First-principles data

Crystal & Case & Functional & Rise of the departing fragment (at 115.41 fs) [Å] & Rise of the departing fragment (at 140.88 fs) [Å] & Rise of the departing fragment (at 175.97 fs) [Å] & Rise of the departing fragment (at 207.69 fs) [Å] & Rise of the departing fragment (at 242.48 fs) [Å] \\
\hline
reconstructed bare m-HfO$_2$ (001), with O swapped for 2 F at 2.8 nm⁻² & recoil ejection of HfF from the surface, collective outward surface-normal recoil of 21.16 eV on HfF with its co-shared ligands, 4 Hf-O, 1 Hf-F and 1 F-Hf substrate bonds, Hf 1.21 Å below the highest atom, 1.06 nm² cell, 0 K, one trajectory, ejecta = kicked atoms and ligands that came along, less those that separated & r2SCAN molecular dynamics & 3.55 & 4.01 & 4.52 & 5.01 & 5.53 \\